Simulation summary

At the r2SCAN meta-GGA level, ZnLi2GeS4 (space group I-42m) (with the lattice vectors of Li2ZnGeSe4) shows a mean NN distance of 2.374 Å and a mean distance between the sulfur site and the 4 closest atoms of 2.471 Å.
According to r2SCAN+D3(BJ), ordered BiSbS1.5Te1.5 (space group R-3m) (+6.75% shear, axes [1-100] and [0001]) has a mean NN distance of 2.878 Å, a d_min(Te–first shell) of 2.940 Å and a distance from tellurium to the furthest atom in its first coordination sphere of 3.143 Å.
According to r2SCAN meta-GGA, Al2S2Te (space group I41md) (with the lattice vectors of Ga2S2Te) has a mean NN distance of 2.342 Å and a mean distance between the aluminum site and the 4 closest atoms of 2.372 Å.
At the r2SCAN meta-GGA level, V5Mg (space group Cmmm) (on the lattice of V5Al) shows a mean NN distance of 2.480 Å and a mean distance between the magnesium site and the 14 closest atoms of 2.818 Å.
At the r2SCAN meta-GGA level, GaRhCuTi (space group I-4m2) (with the lattice vectors of TiIrRhGa) shows a mean NN distance of 2.656 Å and a mean distance between the copper site and the 12 closest atoms of 2.734 Å.
At the r2SCAN meta-GGA level, Zn4PbTe5 (space group Imm2) (with the lattice vectors of HgZn4Te5) shows a mean NN distance of 2.644 Å and a mean distance between the lead site and the 4 closest atoms of 3.061 Å.
According to r2SCAN meta-GGA, ordered Cd0.8Hg0.2S0.6Te0.4 (space group R3m) (+2.25% shear, axes [11-20] and [1-100]) has a mean NN distance of 2.625 Å, a d_min(S–first shell) of 2.533 Å and a distance from sulfur to the furthest atom in its first coordination sphere of 2.620 Å.
According to r2SCAN meta-GGA, WCo (space group Pm-3m) (with the lattice vectors of CoFe) has a mean NN distance of 2.458 Å and a mean distance between the tungsten site and the 8 closest atoms of 2.458 Å.